Compound  Symmetry  Method  Computed band gap [eV]
LaYAl2O6  #121  r²SCAN  4.2